Compound & Space group & Case & Theory & LDA equilibrium volume [Å3/atom] & LDA formation energy [eV/atom] \\
\hline
ScHf$_3$N$_4$ & No. 221 & compare: mixture & DFT (LDA) & 11.04 & -2.210 \\